Calculated properties

Within r2SCAN, TmCuB5O10 (space group Ibam) is found to have a vibrational Helmholtz energy A_vib at 50 K of 113 meV per atom, a vibrational Helmholtz energy A_vib at 100 K of 112 meV per atom, a vibrational Helmholtz energy A_vib at 200 K of 106 meV per atom, a vibrational Helmholtz energy A_vib at 298 K of 95 meV per atom, a vibrational Helmholtz energy A_vib at 600 K of 33 meV per atom and a vibrational Helmholtz energy A_vib at 1000 K of -97 meV per atom. Within r2SCAN, Si 2p in Ti7SiN8 (space group Fm-3m) (reference: silicon, in space group 227) is found to have a core-level binding energy referenced to the Fermi level of 101.41 eV, a XPS chemical shift of 2.62 eV, an initial-state core-level shift of 3.33 eV and a screening contribution to the core-level shift of -0.71 eV. wurtzite ZnSe was studied in r2SCAN, where its root-mean-square displacement of zinc along the c axis at 298 K equals 0.111 Å, its square root of the mean-square displacement (MSD) of Zn along an axis normal to c at 298 K equals 0.112 Å, its root-mean-square displacement of selenium along the c axis at 298 K equals 0.093 Å and its square root of the mean-square displacement (MSD) of Se along an axis normal to c at 298 K equals 0.097 Å. ZnMn(CO3)2 (space group R-3) was studied in r²SCAN+U, where its energy above the ground-state hull equals 1 meV per atom and its density equals 4.06 g/cm^3. Within r²SCAN+U, NiSO4 (space group Pmn21) is found to have a mean vibrational wavenumber of the Ni sublattice of 197 1/cm, a mean vibrational wavenumber of the S sublattice of 688 1/cm and a mean vibrational wavenumber of the O sublattice of 533 1/cm. Within r²SCAN + SOC, holes in CuZn2GaS4 (space group I-42m) is found to have a peak relaxation-time-normalized power factor at 300 K of 19 ×10¹⁰ W/(m K² s), a peak relaxation-time-normalized power factor at 600 K of 46 ×10¹⁰ W/(m K² s) and a peak relaxation-time-normalized power factor at 900 K of 58 ×10¹⁰ W/(m K² s). Cu2HgIn2S5 (space group Cm) (300 K) was studied in r2SCAN, where its phonon frequency below which 50% of the heat is carried equals 40 1/cm and its phonon frequency below which 90% of the heat is carried equals 97 1/cm. LiCrSnS4 (space group Imma) was studied in r2SCAN, where its √⟨u_a²⟩ of Sn at 298 K equals 0.096 Å, its RMS atomic displacement (Sn, b axis, 298 K) equals 0.082 Å, its root-mean-square displacement of tin along the c axis at 298 K equals 0.085 Å, its √⟨u_a²⟩ of S at 298 K equals 0.087 Å, its RMS atomic displacement (S, b axis, 298 K) equals 0.089 Å and its root-mean-square displacement of sulfur along the c axis at 298 K equals 0.087 Å. Within r²SCAN+rVV10, CaIn2Se4 (space group Cccm) (at 300 K) is found to have a v_median of heat carriers along the axis of smallest κ of 1.5 km s⁻¹ and a median lifetime of the phonons responsible for heat conduction along the hardest heat-flow direction of 10 ps. Zn3GaRhO6 (space group R3m) was studied in r²SCAN + SOC (remark: The undoped crystal's own electrons and holes change the coefficient by 10 μV/K or more up to 10¹⁸ per cm³ at 600 K and up to 10¹⁹ at 900 K, and the second set's often at heavier doping and lower temperature too. Those values, of which some even have their sign reversed, hang on the gap, and on giving electrons and holes the same relaxation time. r2SCAN usually makes a gap too narrow. HSE06 gives these bands a gap of 2.30 eV; The holes are so heavy that they may hop rather than move in bands, which the calculation assumes), where its conductivity-to-relaxation-time ratio (undoped, a direction, 600 K) equals 0.0030 ×10¹⁸ per Ω m s, its conductivity-to-relaxation-time ratio (undoped, a direction, 900 K) equals 0.073 ×10¹⁸ per Ω m s, its intrinsic σ/τ along c at 600 K equals 0.0019 ×10¹⁸ per Ω m s and its intrinsic σ/τ along c at 900 K equals 0.039 ×10¹⁸ per Ω m s. Within r2SCAN, Fe2Si (space group P-3m1) is found to have a pressure shift rate of the highest-frequency vibrational mode of 2.8 cm-1/GPa, a Grüneisen parameter of the highest-frequency mode of 1.75, a minimum mode Grüneisen parameter for frequencies at or above 50 cm-1 of 1.38 and a bulk modulus of 240 GPa. RbPbIO6 (space group P6322) (600 K) was studied in r2SCAN, where its phonon frequency below which 50% of the heat is carried for a grain size of 100 nm equals 45 1/cm and its phonon frequency below which 90% of the heat is carried for a grain size of 100 nm equals 170 1/cm.